At the DFT (r2SCAN) level, CoSc2RhTe2 (No. 6) shows a ΔE_f of -0.98 eV atom⁻¹.

At the r²SCAN+rVV10 level, RbNaPbCl6 (P312) shows a ΔE_f of -1.51 eV atom⁻¹.

According to DFT (r2SCAN), Na4TaNb3N8 (R-3m) has a ΔE_f of -1.02 eV atom⁻¹.

According to DFT (r2SCAN), Sc4Pd2In5 (No. 10) has a ΔE_f of -0.66 eV atom⁻¹.

According to r²SCAN+rVV10, C10H5ClF2N2OS (No. 2) has a ΔE_f of -0.27 eV atom⁻¹.

According to DFT (r2SCAN), TiW3 (No. 123) has a ΔE_f of -0.02 eV atom⁻¹.

According to DFT (r2SCAN), Ba3LaIr2O9 (No. 194) has a ΔE_f of -2.31 eV atom⁻¹.

At the DFT (r2SCAN) level, Ag3Al5 (No. 12) shows a ΔE_f of 0.00 eV atom⁻¹.

According to DFT (r2SCAN), YHfNi2As2 (No. 194) has a ΔE_f of -1.09 eV atom⁻¹.

According to DFT (r2SCAN), VCr2Mn (No. 139) has a ΔE_f of -0.09 eV atom⁻¹.

According to r²SCAN+U, KMnGeF5 (No. 15) has a ΔE_f of -2.62 eV atom⁻¹.

At the DFT (r2SCAN) level, WTeO6 (No. 225) shows a ΔE_f of -1.56 eV atom⁻¹.

According to r²SCAN+rVV10, Rb2PbZnI6 (No. 146) has a ΔE_f of -1.04 eV atom⁻¹.

According to DFT (r2SCAN), CoB (Pnma) has a ΔE_f of -0.29 eV atom⁻¹.

At the r²SCAN+rVV10 level, Na2UPuTe4 (No. 10) shows a ΔE_f of -1.27 eV atom⁻¹.

According to r²SCAN+rVV10, Fr2NbCl6 (No. 225) has a ΔE_f of -2.03 eV atom⁻¹.

At the DFT (r2SCAN) level, MnAs3 (No. 62) shows a ΔE_f of -0.16 eV atom⁻¹.

At the DFT (r2SCAN) level, Au3In2Ga (No. 15) shows a ΔE_f of -0.20 eV atom⁻¹.

At the DFT (r2SCAN) level, Ba4AgZn3 (No. 25) shows a ΔE_f of -0.19 eV atom⁻¹.

According to DFT (r2SCAN), Sc4Rh7Si6 (No. 229) has a ΔE_f of -1.11 eV atom⁻¹.

According to r²SCAN+rVV10, RbPbNbSe4 (No. 11) has a ΔE_f of -0.96 eV atom⁻¹.

At the DFT (r2SCAN) level, Ba2NiTe2F2 (No. 115) shows a ΔE_f of -2.39 eV atom⁻¹.

At the DFT (r2SCAN) level, Li3CrV2Se6 (No. 12) shows a ΔE_f of -1.13 eV atom⁻¹.

At the DFT (r2SCAN) level, La4Au3Al (Pmm2) shows a ΔE_f of -0.74 eV atom⁻¹.